Simulation summary

| crystal | case | functional | remark | built-in potential difference at zero D field (electron SBH, top minus bottom) [V] |
|---|---|---|---|---|
| short-circuited TiN(111)/Hf0.5Zr0.5O2(001)/TiN(111) capacitor with a polar Pca2_1 film and N-terminated electrodes | 8 cation planes thick, ordered alloy, rock-salt TiN strained to fit the film, abrupt single-domain model, polarization counted from cubic fluorite, with 1/2 O added and 1/2 H added for each outermost cation at its top interface | RPBE on r²SCAN+rVV10 geometries | not checked against measurements; an electrode reconstructed; such voltages were far off in lab checks, mostly with the wrong sign | -0.34 |